wurtzite GaN (space group P6$_3$mc, No. 186), Ti interstitial defect, charge +3, spin 1/2, about Cs symmetry, nucleus: N with 1 Ti at 1.83 Å and 3 Ga at 1.98 to 2.05 Å, 1.83 Å from the atom with the most spin by r2SCAN on HSE06 geometries => ¹⁴N NQCC -1.87 MHz, site spin magnetisation (Voronoi-cell integration) -0.031 electrons
β-Si$_3$N$_4$, complex of a C-on-N substitution and a N vacancy, charge -1, spin 1/2, on the N site with 3 Si at a mean 1.73 Å and the N site with 3 Si at a mean 1.74 Å, about Cs symmetry, nucleus: N with 3 Si at 1.72 to 1.75 Å, 1.75 Å from the atom with the most spin, mean of 2 alike by r2SCAN on HSE06 geometries => ¹⁴N NQCC -2.37 MHz, site spin magnetisation (Voronoi-cell integration) 0.036 electrons
wurtzite AlN (space group P63mc), vacancy of N next to interstitial H, charge -1, spin 1/2, about C1 symmetry, nucleus: N with 4 Al at 1.87 to 1.90 Å, 1.9 Å from the atom with the most spin by r2SCAN on HSE06 geometries => ¹⁴N NQCC -0.13 MHz, site spin magnetisation (Voronoi-cell integration) 0.060 electrons
h-BN, B vacancy, at the measured lattice, charge -1, spin 1, about D3h symmetry, nucleus: N with 2 B at 1.40 Å, with the most spin, mean of 3 alike by r2SCAN on HSE06 geometries => ¹⁴N NQCC 2.02 MHz, site spin magnetisation (Voronoi-cell integration) 0.587 electrons
sinoite (Si$_2$N$_2$O), Zn-on-Si substitution, charge +1, spin 3/2, about C1 symmetry, nucleus: N with 2 Si at 1.74 to 1.75 Å and 1 Zn at 1.97 Å, with the most spin, mean of 2 alike by r2SCAN on HSE06 geometries (remark: not fully relaxed) => ¹⁴N NQCC 4.26 MHz, site spin magnetisation (Voronoi-cell integration) 0.769 electrons
4H-SiC (space group P6$_3$mc, No. 186), complex of a N interstitial defect and an O interstitial defect, 4H polytype, charge 0, spin 1/2, about Cs symmetry, nucleus: N with 1 C at 1.35 Å and 2 Si at 1.72 to 1.83 Å, part of the defect and with the most spin by r2SCAN on HSE06 geometries (remark: this charge is never the stable one) => ¹⁴N NQCC -1.06 MHz, site spin magnetisation (Voronoi-cell integration) 0.340 electrons
bixbyite In$_2$O$_3$ (space group Ia-3, No. 206), N-on-O substitution, charge 0, spin 1/2, about C1 symmetry, nucleus: N with 4 In at 2.13 to 2.48 Å, part of the defect and with the most spin by r2SCAN on HSE06 geometries => ¹⁴N NQCC 5.14 MHz, site spin magnetisation (Voronoi-cell integration) 0.809 electrons
m-HfO$_2$, complex of a N-on-O substitution and a H interstitial defect, charge +1, spin 1/2, on the O site with 3 Hf at a mean 2.08 Å, about C1 symmetry, nucleus: N with 1 H at 1.03 Å and 3 Hf at 2.17 to 2.50 Å, part of the defect and with the most spin by DD-PBE0 on HSE06 geometries (remark: this charge is never the stable one; the sign means little, as η is near 1) => ¹⁴N NQCC 4.87 MHz
anatase TiO2 (space group I41/amd), N on O's site, charge +2, spin 1/2, about Cs symmetry, nucleus: N with 1 O at 1.37 Å and 3 Ti at 1.97 to 2.69 Å, part of the defect and with the most spin by PBEsol on HSE06 geometries (remark: this charge is never the stable one; the sign means little, as η is near 1) => ¹⁴N NQCC -4.53 MHz